Task: estimate the MACE-MPA-0 (machine-learned potential) result for Tl₂MgSeSTe₂ (space group #1).
Answer: bulk modulus 21 GPa